Computed values

cubic sodium lutetium oxide Na<sub>3</sub>LuO<sub>3</sub> [No. 221]
functional: PET-OMAD-S (machine-learned potential)
bulk modulus: 85 GPa

Cs3SeO4H [P-43m]
functional: MACE-MPA-0 (machine-learned potential)
bulk modulus: 19 GPa

Ga3BP4 [Cm]
functional: GGA-PBEsol
bulk modulus: 96 GPa

orthorhombic Nb-Ru compound NbRu<sub>2</sub> [No. 71]
functional: GGA-PBEsol
bulk modulus: 266 GPa

Sc2InAl2GaN6 [Pm]
functional: SevenNet-l3i5 (machine-learned potential)
bulk modulus: 201 GPa

monoclinic gallium aluminum antimonide GaAl<sub>4</sub>Sb<sub>5</sub> [No. 8]
functional: PET-OMat-S+D3(BJ) (machine-learned potential)
bulk modulus: 53 GPa

trigonal Co-Au-Sn compound CoAuSn<sub>2</sub> [No. 164]
functional: MACE-MPA-0 (machine-learned potential)
bulk modulus: 98 GPa

trigonal Pd-Mg-Zn compound Pd<sub>9</sub>Mg<sub>2</sub>Zn [No. 164]
functional: GGA-PBEsol
bulk modulus: 162 GPa

tetragonal La-Ag-Al compound LaAg<sub>2</sub>Al<sub>2</sub> [No. 139]
functional: HSE
bulk modulus: 77 GPa

monoclinic LaAsS<sub>2</sub> [No. 8]
functional: PET-MAD-S 1.6+D3(BJ) (machine-learned potential)
bulk modulus: 30 GPa

rhombohedral HgCd<sub>4</sub>S<sub>4</sub>Se [No. 160]
functional: GGA-PBEsol
bulk modulus: 59 GPa

orthorhombic cesium mercury gallium selenide CsHg<sub>2</sub>GaSe<sub>4</sub> [No. 23]
functional: GGA-PBEsol
bulk modulus: 17 GPa

trigonal Mo<sub>3</sub>Se<sub>4</sub>Te<sub>2</sub> [No. 164]
functional: rVV10
bulk modulus: 43 GPa

tetragonal lanthanum palladium oxide La<sub>4</sub>Pd<sub>3</sub>O<sub>8</sub> [No. 139]
functional: GGA-PBEsol
bulk modulus: 144 GPa

hexagonal GaTi<sub>4</sub>B<sub>2</sub>S [No. 187]
functional: GGA-PBEsol
bulk modulus: 138 GPa

Zn2Cd2SSe2Te [P1]
functional: GGA-PBEsol
bulk modulus: 57 GPa